tetragonal VRh6Al (space group P4/mmm, tetragonal) | hybrid DFT (HSE06) | DOS near EF (about ±0.4 eV): 0.485 states/eV per atom
tetragonal Zr2PdAu3 (space group P4mm, tetragonal), point defect Cd_Pd, on 1 of 4 sublattice sites | DFT-PBEsol | substitution energy E_sub: 1.56 eV
beta-Ag2CdI4(101) surface (space group I-42m, tetragonal), film 22.7 angstroms in thickness | DFT (LDA) | IP: 6.22 eV
NbRhCu4 (space group F-43m), Ir substituting for Rh, 1 in 4 | LAK (remark: doubtful: it includes the strain energy of another functional's geometry) | substitution energy E_sub: -0.20 eV
orthorhombic YIrSi (space group Pnma, orthorhombic) | optB88-vdW | DOS near EF (about ±0.4 eV): 0.455 states/eV per atom
tetragonal ZrTa5Nb4(101) surface (space group P4/mmm, tetragonal), film 9.7 angstroms in thickness | hybrid DFT (HSE06) | DOS near EF (about ±0.2 eV): 0.798 states/eV per atom
InAlPSb (space group Cc), Sn substituting for Sb, 1 in 8 | WC (remark: doubtful) | net spin magnetic moment per cell: 0.382 μ_B | max. atomic spin moment ms: 0.103 μ_B
tetragonal TiV5W2 (space group I4/mmm, tetragonal), point defect Ta_Ti, on 1 of 4 sublattice sites | r²SCAN+D3(BJ)-ATM | DOS near EF (about ±0.4 eV): 1.310 states/eV per atom